Within DFT (PBEsol), trigonal IrRu (No. 164) is found to have an average volume per atom of 13.7 A^3/atom.

Within HSE06@PBE, Y2InGaO6 (P-6m2) (-1% uniaxial strain along [1-100]) is found to have a calculated Eg^dir of 4.199 eV.

Within DFT (PBE), trigonal ordered Hg0.25Zn0.75S (No. 156) ((0001) in-plane biaxial strain of -1.5%) is found to have a hole effective mass (harmonic mean over directions) of 0.414 m_e, an elastic strain energy of 3.963 meV atom⁻¹ and an average in-plane normal stress (+ tensile, − compressive) of -1.835 GPa.

trigonal PbGe7 (No. 156) (P = 4 GPa) was studied in DFT (PBEsol), where its D(EF) equals 0.152 states/eV per atom.